Calculated properties

| Compound | Space group | System | Theory | Remark | Result |
|---|---|---|---|---|---|
| extra tungsten atom in a bond-switched, ordinary-density glassy SiO2 model | - | charge state 0, ground-state site in each structural model, averaged over models | r²SCAN | not checked against measurements; the glass is a bond-switching model | solution energy referenced to bulk W 5.74 eV; insertion energy relative to an isolated W atom -2.18 eV |
| iridium monosilicide (IrSi) | Pnma | S trapped at a vacancy of Si, S coordinated by 6 Ir and 2 Si, vacancy formation energy included, S referenced to S2 gas and removed Si to elemental Si | r2SCAN+rVV10 on rescaled r2SCAN geometries | not checked against measurements | dissolution energy neglecting zero-point vibrations 1.12 eV; ZPE-corrected solution energy (ZPE from r2SCAN) 1.15 eV |